crystal; system; theory; remark; mixing enthalpy ΔH_mix with respect to Mo2SeS3 and Mo2TeS3 in the same 2D structure [meV atom⁻¹]
Mo4S6SeTe; free-standing 2D crystal; SCAN; doubtful: it includes the strain energy of another functional's geometry; 1.125